CsZn4P2As in P4/mmm, Ga substituting for Zn, 1 in 16 by HSE06 hybrid DFT => calculated widest gap in the density of states around EF 0.284 eV, calculated energy of the lowest unoccupied state relative to the highest occupied state 0.000 eV
tetragonal Cu₅Ni₂Pt(100) in I4/mmm, 3.6 Å slab by DFT (PBEsol) => calculated bandgap energy 0.00 eV
orthorhombic Sc₂KF₇ in Cmmm, substitutional Ti on the Sc site, 25% Ti doping by DFT-LDA => calculated widest gap in the density of states around EF 4.864 eV, calculated energy of the lowest unoccupied state relative to the highest occupied state 0.000 eV
tetragonal AlCuPt₂ in P4/mmm, substitutional Ca on the Pt site, on 1 of 16 sublattice sites by DFT (PBEsol) => substitution energy E_sub 1.91 eV